Calculated properties

tetragonal Zn2CdMgO4 [I-42m, #121] by r²SCAN -> formation energy from the elements -1.81 eV atom⁻¹
Sn2SiO6 [P21212] by r²SCAN -> net spin moment 0.00 μB per atom
monoclinic PdCoMgO3 [P2/m, #10], no spin by r2SCAN+U -> calculated bandgap energy 0.00 eV
monoclinic GaRh3Co2Fe6 [P2/m, #10] by r²SCAN -> ρ_calc 9.13 g/cc, E_hull (compound itself excluded from the hull) 70 meV/atom, crystal binding energy relative to isolated atoms 4.96 eV atom⁻¹, density of states at the Fermi energy 0.22 per eV per atom
Ga3AlN4 [P3m1] by HSE -> formation energy from the elements -0.79 eV atom⁻¹
orthorhombic VMn2S4 [Pnma, #62] by r2SCAN+rVV10 -> volume 19.3 Å^3/atom
MnTiIrO6 [Cmm2] by r2SCAN+U -> volume 10.1 Å^3/atom
tetragonal AlInSi2S6 [I4/mcm, #140] by r²SCAN -> bulk elastic modulus 18 GPa